Cadmium replacing indium (Cd_In) in orthorhombic Mg2InBi in Pmmn (1 in 8) was studied in r2SCAN+SOC (remark: doubtful: it includes the strain energy of another functional's geometry), where its substitution energy equals 0.1 eV.
rhombohedral InGa3PAs3 in R3m was studied in DD-RSH-CAM, where its calculated largest energy gap near the Fermi level equals 0.858 eV and its calculated energy separation between the highest filled and lowest empty states equals 0.858 eV.
Within r2SCAN+rVV10, Pb substituting for Nb in NbAu2 in P6/mmm (1 in 9) (remark: doubtful) is found to have a substitution energy of 1.9 eV.
Within DFT (PBEsol), tetragonal Ru2Al3 in I4/mmm is found to have a DOS within ~0.4 eV of EF of 0.344 states/eV per atom.
S substituting for B in Pt2B in P63/mmc (1 in 8) was studied in DFT (PBEsol), where its DOS within ~0.4 eV of EF equals 0.448 states/eV per atom.
Within PBEsol+SOC, carbon replacing sulfur (C_S) (site 4 of 5) in monoclinic ZnS in Cm (1 in 20) (remark: doubtful: the moment doesn't fit the electron count, so bands are partly filled on this k-mesh) is found to have a net spin magnetic moment per cell of 1.781 Bohr magnetons, a highest spin magnetic moment among all atomic sites of 0.459 Bohr magnetons and a maximum magnitude of the site-projected orbital moment of 0.004 Bohr magnetons.
Zinc replacing palladium (Zn_Pd) in tetragonal Y2CoPdC in P4/mmm (1 in 6) was studied in r2SCAN meta-GGA, where its DOS within ~0.4 eV of EF equals 0.450 states/eV per atom.
Within HSE06 hybrid DFT, tetragonal ZrScCo4Al2 in P4/mmm (remark: doubtful) is found to have a cell volume per atom of 15 Å³/atom.
Within r2SCAN meta-GGA, bismuth replacing antimony (Bi_Sb) in hexagonal Hf4SbAs2P in P-6m2 (1 in 4) is found to have a substitution energy of 0.8 eV.
A neutral barium antisite on the indium site (Ba_In) (next to 2 Ag and 3 In) in tetragonal BaAgIn6 in P4/mmm (32-atom cell, from the pure elements) was studied in r2SCAN+SOC, where its defect formation energy equals 0.8 eV.
Within DFT (PBEsol), orthorhombic IrGaGe2 in Cmcm is found to have a lowest zone-centre optic mode frequency (negative when imaginary) of 60.04 cm-1.
Within PET-OMat-S (machine-learned potential), As substituting for S in Ag2HgGeSTe3 in Cm (1 in 4) is found to have a substitution energy of 0.9 eV.
Within SevenNet-l3i5 (machine-learned potential), Cs6TeSO8F2 in F-43m is found to have a cell volume per atom of 26 Å³/atom.
Within PET-OMAD-S (machine-learned potential), a neutral Mo vacancy (next to 2 Mo and 6 Nb) in Nb5W2Mo5 in C2/m (36-atom cell, from the pure elements) is found to have a defect formation energy of 3.2 eV.
Within DFT (PBEsol), the neutral yttrium vacancy (V_Y) (next to 3 Se and 3 Te) in rhombohedral Y8PTe4Se3 in R-3m (32-atom cell) is found to have a DOS within ~0.4 eV of EF of 0.400 states/eV per atom.
Tellurium replacing selenium (Te_Se) (site 1 of 2) in 4Hb-TaSe2 in P63/mmc (1 in 24) was studied in r2SCAN+D3(BJ), where its lattice constant a equals 3.472 Å, its unit-cell parameter c equals 25.32 Å, its average of the 3 shortest interatomic distances from the doping site equals 2.774 Å and its relative change in volume per atom equals 0.872 %.